Computed values

We ran optB88-vdW on Mg4IrRhSn2 (P-6m2) (remark: doubtful: it includes the strain energy of another functional's geometry) and found that its ΔHf is -0.33 eV per atom. When orthorhombic K2OsO2BrCl3 (Fmm2, #42) is calculated with PBEsol, the ΔHf is -1.28 eV per atom. When tetragonal TiPtAuZn (I-4m2, #119) is calculated with HSE06 (remark: doubtful: it includes the strain energy of another functional's geometry), the ΔHf is -0.60 eV per atom. When monoclinic Cs2Te5 (C2/m, #12) is calculated with PET-OMAD-S (machine-learned potential), the ΔHf is -0.57 eV per atom. We ran LDA on orthorhombic Pd3Zn2Al (Cmmm, #65) (remark: doubtful: it includes the strain energy of another functional's geometry) and found that its ΔHf is -0.68 eV per atom. We ran PBEsol on Ru3Cu2Al5 (P4/mmm) and found that its ΔHf is -0.51 eV per atom. When orthorhombic V4CN3 (Cmm2, #35) is calculated with rev-vdW-DF2 (remark: doubtful: it includes the strain energy of another functional's geometry), the ΔHf is -1.07 eV per atom. When KMg4Sb3 (R-3m) is calculated with PBEsol, the ΔHf is -0.45 eV per atom. We ran r2SCAN+D3(BJ)-ATM on monoclinic Sr2ZrSnO6 (C2/m, #12) and found that its ΔHf is -3.10 eV per atom. We ran MACE-MPA-0 (machine-learned potential) on orthorhombic Ti6CdCu2 (Fmmm, #69) and found that its ΔHf is -0.06 eV per atom. We ran SOGGA on tetragonal Hf4CN2 (I-4m2, #119) and found that its ΔHf is -1.44 eV per atom. We ran vdW-DF-cx on orthorhombic CuPtAl2 (Cmmm, #65) and found that its ΔHf is -0.60 eV per atom. We ran HSE06 on rhombohedral Zr2Mo3Ir (R-3m, #166) and found that its ΔHf is -0.33 eV per atom. We ran LDA on orthorhombic Rb2Cu2OSe (Amm2, #38) and found that its ΔHf is -0.83 eV per atom. When tetragonal SrPbWMoO8 (I-4, #82) is calculated with LDA (remark: doubtful: it includes the strain energy of another functional's geometry), the ΔHf is -2.55 eV per atom. When TiMoAuAl (Pmmm) is calculated with rSCAN (remark: doubtful: it includes the strain energy of another functional's geometry), the ΔHf is -0.40 eV per atom. We ran r²SCAN on TlScF6 (R-3) and found that its ΔHf is -3.11 eV per atom. We ran MACE-MPA-0 (machine-learned potential) on tetragonal TiAu3In2 (P4/mmm, #123) and found that its ΔHf is -0.23 eV per atom. When monoclinic Y2ScCu3O6 (C2/m, #12) is calculated with WC (remark: doubtful: it includes the strain energy of another functional's geometry), the ΔHf is -2.41 eV per atom. When rhombohedral Sc2GeTe4 (R-3m, #166) is calculated with rVV10, the ΔHf is -0.25 eV per atom. When rhombohedral As4Se3 (R-3m, #166) is calculated with vdW-DF-cx, the ΔHf is -0.09 eV per atom. We ran SevenNet-0 (machine-learned potential) on cubic AlNbO4 (F-43m, #216) and found that its ΔHf is -2.76 eV per atom. We ran r2SCAN+D3(BJ) on triclinic Li6Br2I3Cl (P1, #1) (remark: doubtful: it includes the strain energy of another functional's geometry) and found that its ΔHf is -1.77 eV per atom. We ran HSE06 on trigonal WTiC (P-3m1, #164) and found that its ΔHf is -0.49 eV per atom. We ran rVV10 on trigonal Ta2WZrSe8 (P3m1, #156) and found that its ΔHf is -0.73 eV per atom. When rhombohedral Sc2InGaN4 (R3m, #160) is calculated with AM05 (remark: doubtful: it includes the strain energy of another functional's geometry), the ΔHf is -0.91 eV per atom. When tetragonal MgCd2Hg2Se5 (I-4m2, #119) is calculated with PET-OMat-S (machine-learned potential), the ΔHf is -0.57 eV per atom. When orthorhombic ZrHfN2 (Pmma, #51) is calculated with WC (remark: doubtful: it includes the strain energy of another functional's geometry), the ΔHf is -1.87 eV per atom. When monoclinic CsAg2TlCl4 (P2/m, #10) is calculated with PBEsol, the ΔHf is -0.92 eV per atom. When monoclinic K2H2Se (C2/c, #15) is calculated with HSE06, the ΔHf is -0.71 eV per atom. We ran SevenNet-0 (machine-learned potential) on tetragonal AgZn2GaO4 (I-42m, #121) and found that its ΔHf is -1.30 eV per atom. We ran r²SCAN on orthorhombic TiZrGe (Ima2, #46) and found that its ΔHf is -0.67 eV per atom.